Calculated properties

Task: estimate the r2SCAN meta-GGA result for PdAu2Bi (space group F-43m).
Answer: cell volume per atom 19.4 Å³ per atom

Q: What does r2SCAN meta-GGA give for Pt2Cu5Zn (space group Pbam)?
A: The cell volume per atom is 12.7 Å³ per atom.

Q: What does r²SCAN+rVV10 give for Sr3P2 (space group I-42d)?
A: The cell volume per atom is 30.0 Å³ per atom.

Task: estimate the r²SCAN+U result for NaMgPuCl6 (space group P-31c).
Answer: cell volume per atom 26.6 Å³ per atom